compound  space group  system  theory  remark  ΔEf(q = +2) with the Fermi energy at the VBM [eV]  ΔEf(q = -1) with the Fermi energy at the VBM [eV]  ΔEf(q = -2) with the Fermi energy at the VBM [eV]  formation energy (EF = Eg/2) [eV]
ScAl7N8  Cm  Zn on Sc's site, an ordered alloy, in the growth that favours it most, with chemical potentials relative to the elements of 0 eV for Zn and -3.33 eV for Sc  r²SCAN with HSE06 band edges  the host itself is unstable; the chemical potentials are unsure; not checked against measurements  1.67  2.68  8.64  0.00